Calculated properties

With r2SCAN, we obtain for a (3 3 1) slab of cubic MgWRu2 (Fm-3m, No. 225) a work function of 4.2 eV. Calculations on a (1 1 3) slab of tetragonal FePt6Zn (P4/mmm, No. 123) with r2SCAN yield a work function of 5.0 eV. Calculations on the (101) surface of CePdPtGe2 (P4/nmm) with r2SCAN yield a work function of 3.2 eV. With r2SCAN, we obtain for a (10-10) slab of hexagonal CrS (P6_3/mmc, No. 194) a work function of 5.2 eV. With r2SCAN, we obtain for a (1 1 1) slab of tetragonal Ta2Si (I4/mcm, No. 140) a work function of 4.1 eV. Calculations on a (1 3 1) slab of orthorhombic ThWB4 (Cmmm, No. 65) with r2SCAN yield a work function of 3.7 eV. Calculations on a (0 0 1) slab of monoclinic Gd2PtGe2 (C2/m, No. 12) with r2SCAN yield a work function of 3.4 eV. With r²SCAN+rVV10, we obtain for the (041) surface of GdCrB4 (Pbam) a work function of 4.0 eV. Calculations on a (1 0 0) slab of orthorhombic FeAl3Si2 (Pbcn, No. 60) (no spin) with r2SCAN yield a work function of 4.6 eV. Calculations on a (10-10) slab of hexagonal SmRhSn (P-62m, No. 189) with r2SCAN yield a work function of 3.3 eV. With r2SCAN, we obtain for the (110) surface of Hf2MoIn (Fm-3m) a work function of 4.5 eV. With r2SCAN, we obtain for a (3 1 -2) slab of monoclinic Fe3Pd8 (C2/m, No. 12) a work function of 4.8 eV.